Calculated properties

HISS gives the (010) surface of SrSbS2I [P21/m] (15.7 Å film) a computed band-gap energy of 2.76 eV.